α-Al$_{2}$O$_{3}$, sodium on the aluminum site, spin-3/2 center with charge +1 and roughly C3 symmetry; PBEsol on HSE06 geometries (remark: the ground state is unsure); net spin on all the Al atoms: -0.01 electrons; net spin on all the Na atoms: 0.03 electrons; net spin on all the O atoms: 2.98 electrons
AlN, complex formed by hafnium on the aluminum site and hafnium on the aluminum site, q = -1, S = 1/2, approximate Cs symmetry; PBEsol on HSE06 geometries; net spin on all the Al atoms: 0.23 electrons; net spin on all the Hf atoms: 0.50 electrons; net spin on all the N atoms: 0.27 electrons